Relaxed structures from a DFT study of the gas-phase protolysis CuI + (CH3)2NNH2 → Cu(CH3N(CH3)NH) + HI

They can include metastable forms and fragments. Learned potentials proposed many of the starting structures.

The reactants' complex (2 C, 1 Cu, 8 H, 1 I and 2 N atoms, singlet), relaxed in ωB97X-D3(BJ):
14
pbc="F F F"
Cu -1.045 -0.175 1.83
I -2.596 0.992 3.208
C -0.63 -0.192 -1.348
H -0.381 0.338 -2.277
H -1.386 0.393 -0.784
H -1.062 -1.168 -1.616
N 0.598 -0.387 -0.585
C 1.187 0.892 -0.201
H 0.489 1.512 0.398
H 1.461 1.436 -1.115
H 2.103 0.72 0.383
N 0.241 -1.084 0.641
H -0.099 -2 0.351
H 1.121 -1.277 1.117
